{"compound": "bare Si(100) in the p(2×2) buckled-dimer reconstruction", "system": "surface Si atom (bonded to 3 Si, and to C of the adsorbate; 0.2 Å below the adsorbate-free surface's top heavy atom) beside reacted ZnMe2 (split into CH3Zn (on Si) and CH3 (on Si)), coverage 0.85 per nm²", "method": "r2SCAN ΔSCF on r2SCAN+rVV10 geometries", "remark": "its lab check passed, but had no case like this; other products may be lower", "Si 2p3/2 XPS binding energy referred to the vacuum level of the surface before adsorption and calibrated to a single measured peak [eV]": 104.63, "silicon 2p3/2 core-electron binding energy shift (ΔCEBE) from the same level in the substrate [eV]": 0.39, "Si 2p3/2 BE shift from the substrate line (initial-state part only) [eV]": 0.18, "Si 2p3/2 XPS shift due to final-state effects, measured from the substrate's own peak [eV]": 0.21}
{"compound": "SiO₂(101) (α-cristobalite, OSiMe3: 2.4 nm⁻², OH: 2.4 nm⁻²)", "system": "surface Si atom (bonded to O and 2 C, and to O of the adsorbate; 1.4 Å below the adsorbate-free surface's top heavy atom) beside reacted acetylacetone (enol) (turned into C6H11O2 (with CH3 from the slab, on Si)), coverage 0.61 per nm²", "method": "r2SCAN ΔSCF on r2SCAN+rVV10 geometries", "remark": "its lab check passed, but had no case like this; one of several forms of this termination; other products may be lower", "Si 2p3/2 XPS binding energy referred to the vacuum level of the surface before adsorption and calibrated to a single measured peak [eV]": 106.35, "silicon 2p3/2 core-electron binding energy shift (ΔCEBE) from the same level in the substrate [eV]": -1.49, "Si 2p3/2 BE shift from the substrate line (initial-state part only) [eV]": -1.22, "Si 2p3/2 XPS shift due to final-state effects, measured from the substrate's own peak [eV]": -0.27}